First-principles data

* triply charged cation [Ga(NH<sub>2</sub>OH)<sub>2</sub>(H<sub>2</sub>O)<sub>4</sub>]³⁺ in water, octahedral, singlet, ligand bound by 2 O on N, protonated at amine N ×2; ligand, in any protonation state: hydroxylamine: ωB97M-V/SMD//B3LYP-D4 with no outer waters Wiberg bond order from Ga to the ligand's O on N 0.52, smallest Wiberg bond order among the Ga–OH2 bonds 0.36, greatest Ga–O<sub>w</sub> Wiberg index among the water ligands 0.38